DFT results

Task: estimate the hybrid DFT (HSE06) result for nitrogen vacancy near the Si<sub>4</sub>O<sub>5</sub>N<sub>2</sub>/Si(001) interface (depth 1.7 Å from interface 1 into amorphous Si<sub>4</sub>O<sub>5</sub>N<sub>2</sub>, site bonded to 3 Si, E<sub>F</sub> at VBM(Si), relative to gas-phase N<sub>2</sub> molecules) (remark: one site in one model; a lower state of another sort isn't counted; not checked against measurements).
Answer: formation energy, charge state 0 4.83 eV

Task: estimate the PBE0-D3(BJ) result for the gas-phase reaction BiH2Me → BiH + CH4 (remark: not checked against measurements; the products need a change of spin).
Answer: single-step enthalpy barrier at 298 K 146.2 kJ/mol and ΔS‡ (298 K, 1 bar), one step 5 J/(mol K)

Q: What does r2SCAN+rVV10 give for In-doped puckered SnSe monolayer, In on the Sn sublattice, free-standing (remark: a lower bound, as the guest's own compounds aren't counted; not checked against measurements)?
A: The defect formation energy in the neutral charge state, Sn-rich limit, elemental solid In reference is 0.27 eV and the defect formation energy in the neutral charge state, Se-rich limit, elemental solid In reference is -0.38 eV.

Task: estimate the r2SCAN-D4//PBE0-D3(BJ) result for the gas-phase reaction Al(OAc)3 → Al(OAc)2 + OAc (remark: not checked against measurements).
Answer: bond dissociation energy at 298 K (as an enthalpy) 544.4 kJ/mol

Task: estimate the r2SCAN ΔSCF on r2SCAN+rVV10 geometries result for a surface O atom (bonded to 3 Y; 0.6 Å below the surface's top heavy atom; one of 9 alike) of surface-hydroxylated bixbyite-structured Y<sub>2</sub>O<sub>3</sub>(111) bearing 3.1 bridge-bonded OH per nm² (remark: its lab check passed, but had no case like this).
Answer: O 1s BE (vs. E<sub>vac</sub>, one-point calibration to experiment) 532.53 eV, O 1s core-level shift with respect to the substrate line -0.36 eV, O 1s initial-state shift vs. the substrate line -0.49 eV and ΔBE_final(O 1s) vs. substrate peak 0.13 eV

Task: estimate the PBEsol ΔSCF on r2SCAN+rVV10 geometries result for a Ta atom (in C10H30N5Ta; bonded to 5 N, and to O of the surface) of reacted Ta(NMe2)5 (split into C8H24N4Ta (on Ga and O) and C2H6N (on Ga)) on pristine am-InGaZnO<sub>4</sub> surface (adsorbate coverage of 0.86 per nm²) (remark: not checked against measurements; one small patch, and a learned potential made the glass; other products may be lower; less sure for a transition metal in a compound).
Answer: core-level Ta 4f7/2 binding-energy shift (relative to Ta bonded to 5 N in gaseous Ta(NMe2)5) 1.37 eV

Q: What does rev-vdW-DF2 give for W(CH3NCH2)(N(CH3)2) adsorbed on W(110) (remark: this method missed its lab check)?
A: The reaction energy to form it from solid tungsten and gaseous CH<sub>4</sub>, NH<sub>3</sub> and H<sub>2</sub> is 1.53 eV.

Q: What does r2SCAN+rVV10 give for the (31-40) 180° domain wall in wurtzite SiC (kinked IDB*, kink spacing 3½ cells, migrating by kink motion, -4% biaxial strain perpendicular to the polar axis) (remark: this method missed its lab check)?
A: The lattice expansion perpendicular to the wall plane is 2 pm.

Task: estimate the harmonic transition-state theory on rev-vdW-DF2 result for dissociation of adsorbed SiClI<sub>3</sub> into adsorbed SiI<sub>3</sub> and an adsorbed Cl atom on Si-terminated MnP-type RhSi(011) (axes b < a < c) (remark: this method missed its lab check on barriers; the path may rise further; only an estimate, as no saddle converged; a reactant or product has no intact minimum).
Answer: log10 of the forward rate constant in s⁻¹ at 200 °C 11.7, log10 of the forward rate constant in s⁻¹ at 300 °C 11.8, log10 of the forward rate constant in s⁻¹ at 400 °C 11.9 and log10 of the reactive sticking probability at 300 °C 0.0

Task: estimate the rev-vdW-DF2//r2SCAN+rVV10 result for the reaction Y* + F* + HI(g) → YI* + HF(g) at a top Y atom (originally bonded to 8 F) on YF3(010) (1.66 nm² cell) (remark: not checked against measurements).
Answer: reaction energy of the ligand uptake step 0.26 eV

Task: estimate the ωB97M-V//ωB97X-D3(BJ) result for the gas-phase dissociative electron attachment e⁻ + HfF(NMe2) → Hf(NMe2) + F⁻ (remark: not checked against measurements).
Answer: minimum energy thermochemically required for the reaction at 0 K 3.48 eV

Task: estimate the hybrid DFT (HSE06) result for a near-interface Si dangling bond with one O and two Si back-bonds at SiO<sub>2</sub>-covered Si<sub>0.75</sub>Ge<sub>0.25</sub>(001) strained to Si (0.7 Å into the Si0.75Ge0.25 from interface 2, total charge +1, reaction: Si-H → bare Si + H in a nearby bond) (remark: one path at one site in one model; this method missed its lab check).
Answer: energy of the transition state relative to the neutral passivated site alone and a hole at the valence edge of Si0.75Ge0.25 2.57 eV and energy of the final state relative to the neutral passivated site alone and a hole at the valence edge of Si0.75Ge0.25 1.83 eV